Computed values

6H-RbZnF₃ was studied in DFT (r2SCAN), where its highest polar LO phonon frequency equals 478 cm^-1.